With r2SCAN, we obtain for the Hᵢ⁰ defect in Sc₃Ru₃Ge₂Si (P6̄2m, #189) (27 atoms per supercell, pure elements as reference) a defect formation energy of 0.1 eV.
Calculations on the V_Pd⁰ defect in intermetallic RhPd₂Cu₅ (I4/mmm, #139) (32 atoms per supercell, pure elements as reference) with SevenNet-l3i5 (machine-learned potential) yield a defect formation energy of 1.3 eV.
Calculations on the V_Ru⁰ defect in intermetallic Nb₂RuPd₅ (Pbam, #55) (32 atoms per supercell, pure elements as reference) with OFR2 (remark: doubtful: it includes the strain energy of another functional's geometry) yield a defect formation energy of 2.5 eV.
Calculations on the N_C⁰ defect in Hf₄CN₃ (P4/mmm, #123) (32 atoms per supercell, pure elements as reference) with PBEsol yield a defect formation energy of -1.6 eV.
Calculations on a neutral V-on-Pd antisite (site 2 of 4) in V2Pd9Bi (P4/mmm) (24-atom cell, from the pure elements) with SevenNet-0 (machine-learned potential) yield a defect formation energy of -0.3 eV.
With PBEsol, we obtain for a neutral Ag vacancy in LaAgGa6 (P4/mmm) (32-atom cell, from the pure elements) a defect formation energy of 0.4 eV.
With r2SCAN, we obtain for the V_Te⁰ defect (site 6 of 6) in Mg₃Cd₂HgTe₆ (magnesium cadmium mercury telluride) (Cm, #8) (36 atoms per supercell, pure elements as reference) a defect formation energy of 3.5 eV.
With r2SCAN, we obtain for the V_B⁰ defect (site 1 of 3) in CrB₂ (chromium diboride) (P6₃/mmc, #194) (B-rich limit, 48-atom supercell) a defect formation energy of 1.4 eV.
With PBEsol, we obtain for the Hᵢ⁰ defect in Cu₆CrO₈ (copper chromium oxide) (Fm3̄m, #225) (30 atoms per supercell, pure elements as reference) a defect formation energy of 0.1 eV.
Calculations on the Pt_Ni⁰ defect (site 3 of 4) in intermetallic Fe₆CoPtNi₄ (Cm, #8) (36 atoms per supercell, pure elements as reference) with PBEsol yield a defect formation energy of -0.3 eV.
With r2SCAN, we obtain for the V_Ga⁰ defect (site 4 of 5) in Ga₅AlAs₃Sb₃ (Cm, #8) (36 atoms per supercell, pure elements as reference) a defect formation energy of 3.1 eV.
Calculations on a neutral Zn vacancy in Zr4ZnO2 (P21/m) (28-atom cell, from the pure elements) with LDA (remark: doubtful: it includes the strain energy of another functional's geometry) yield a defect formation energy of 1.9 eV.
Calculations on the V_Ge⁰ defect (site 2 of 6) in ordered Ge₀.₇₅Si₀.₂₅ (P1̄, #2) (Si-rich limit, 32-atom supercell) with LDA (remark: doubtful: it includes the strain energy of another functional's geometry) yield a defect formation energy of 2.4 eV.
Calculations on the Ga_C⁰ defect in Hf₂GaC (hafnium gallium carbide) (R3m, #160) (28 atoms per supercell, pure elements as reference) with LDA (remark: doubtful: it includes the strain energy of another functional's geometry) yield a defect formation energy of 3.9 eV.
With PBEsol, we obtain for the V_Se⁰ defect (site 1 of 2) in HgZn₂SeTe₂ (P1, #1) (24 atoms per supercell, pure elements as reference) a defect formation energy of 2.0 eV.
Calculations on a neutral As-on-Ga antisite (next to 1 N) in Ga3B5N4As4 (Cm) (32-atom cell, from the pure elements) with HSE06 (remark: doubtful: it includes the strain energy of another functional's geometry) yield a defect formation energy of 0.7 eV.